Calculated properties

We ran r2SCAN+rVV10 with HSE06 band edges on Nb (110) on MgAs4 (100) (remark: this method failed a lab check: a barrier's change between two metals on one substrate) and found that its electron barrier height is 0.811 eV and its hole barrier height is 0.592 eV.